## Si: silicon with 2 O and 1 S added, and 1 Si removed, in charge state +2, structure bd18d5
PBEsol results
energy relative to the initial configuration: -0.66 eV

## NiAs [I4/mmm]
r²SCAN results
net spin moment: 0.00 μB per atom